{"formula": "trigonal Cu₃CdO₄", "sg": "P3m1, trigonal", "xc": "DFT (PBE)", "density of states N(E) averaged over approximately EF ± 0.2 eV [states/eV per atom]": 0.994, "spin polarisation near the Fermi level [%]": -20.70, "highest spin magnetic moment among all atomic sites [Bohr magnetons]": 0.355}